DFT results

m-HfO2, Mo_i center, charge +3, spin 1/2, about C1 symmetry, nucleus: Hf with 7 O at 2.06 to 2.21 Å, 2.89 Å from the atom with the most spin | DD-PBE0 on HSE06 geometries | Voronoi spin population of the atom: 0.047 electrons
β-Si3N4, Fe_i center, charge +2, spin 2, about Ci symmetry, nucleus: Si with 4 N at 1.70 to 1.77 Å, 2.83 Å from the atom with the most spin, mean of 2 alike, the lower in isotropic coupling's size of 2 such | DD-PBE0 on HSE06 geometries | Voronoi spin population of the atom: -0.002 electrons
diamond cubic Si, H_i–Pt_Si center, charge 0, spin 1/2, about Cs symmetry, nucleus: Si with 4 Si at 2.35 to 2.36 Å, 5.94 Å from the atom with the most spin, mean of 2 alike | HSE | Voronoi spin population of the atom: 0.032 electrons | net s-electron spin within the atom's projector augmented-wave sphere: 0.003 electrons | p-orbital spin population in the atom's PAW sphere: 0.013 electrons | d-projected spin magnetization within the atom's PAW sphere: 0.001 electrons
low quartz (SiO2), F_i center, charge 0, spin 1/2, about C1 symmetry, nucleus: Si with 4 O at 1.61 to 1.62 Å, 6.52 Å from the atom with the most spin | HSE | Voronoi spin population of the atom: 0.000 electrons
4H-SiC (space group P63mc), F on C's site next to a vacancy of C, 4H polytype, charge 0, spin 1/2, on the quasi-cubic site of C and the quasi-cubic site of C, about C1 symmetry, nucleus: Si with 4 C at 1.88 to 1.92 Å, 3.11 Å from the atom with the most spin | PBEsol on HSE06 geometries | Voronoi spin population of the atom: 0.015 electrons
zinc-blende SiGe (space group F-43m), P on Ge's site next to a vacancy of Si, an ordered alloy, charge -2, spin 1/2, about Cs symmetry, nucleus: Si with 4 Ge at 2.40 to 2.41 Å, 6.22 Å from the atom with the most spin, mean of 2 alike | DD-PBE0 on HSE06 geometries | Voronoi spin population of the atom: 0.009 electrons
A-La2O3, v_La center, charge 0, spin 1/2, about C1 symmetry, nucleus: La with 7 O at 2.28 to 2.79 Å, 2.63 Å from the atom with the most spin | PBEsol on HSE06 geometries (remark: a lower, rearranged state exists; the state is in doubt) | Voronoi spin population of the atom: -0.005 electrons